- SrCrO2 (P4/mmm), cell parameters taken from SrCuO2: PBEsol+DMFT calculated band gap 1.50 eV
- carbon dioxide-III: HSE06+D3 density 1.607 g/cm³, mean distance to the nearest neighbour 1.162 Å, lattice constant c 6.561 Å, mean distance from the O site to its first shell of neighbours 1.162 Å; vs experiment: CO2 (solid, Pa-3): density = 1.565 g/cm³ (193 K)
- C5H5ClIAs (P21/m): r2SCAN+D3(BJ) (remark: doubtful) mean electron mass 1.66 m_e
- AlNi2Cu5 (C2/m): MACE-MPA-0 (machine-learned potential) lowest optical phonon at the zone centre (negative if imaginary) 110.6 cm⁻¹